crystal & space group & theory & result \\
\hline
Ba5MgAu2 & I4/mcm & r²SCAN & EFG asymmetry (Mg) 0.00 \\
NiRhPd2 & P4/mmm & r²SCAN + SOC & magnetic anisotropy constant K 0.85 MJ/m³; E_MAE 0.14 meV per magnetic atom; anisotropy field Ba 3.4 T; magnetic hardness parameter √(K/(μ₀M_s²)) 1.63; upper bound on (BH)_max 80 kJ/m³ \\
Mn2Pd9Ga & P4/mmm & r²SCAN + SOC & orbital moment per Mn atom (M ∥ c) 0.013 Bohr magnetons; Mn orbital magnetic moment (spin quantization axis along a) 0.014 Bohr magnetons \\
AgBiIn4S8 & R3m & r²SCAN & 1D u_rms(Ag) at 298 K 0.143 Å; 1D u_rms(Bi) at 298 K 0.114 Å; 1D u_rms(In) at 298 K 0.115 Å; 1D u_rms(S) at 298 K 0.107 Å \\